Calculated properties

RbNaLa2Br8 (space group P2/m) / r2SCAN+rVV10 / band centre from the valence band top (filled shells, Br 4p): -1.05 eV
Cs2TlSb2Cl9 (space group P-3m1) / r2SCAN+rVV10 / band centre from the valence band top (filled shells, Sb 5s): -7.71 eV / electrons per atom (filled shells, Sb 5p): 2.0 / electrons per atom (filled shells, Cl 3p): 5.5 / band centre from the valence band top (filled shells, Cl 3p): -3.02 eV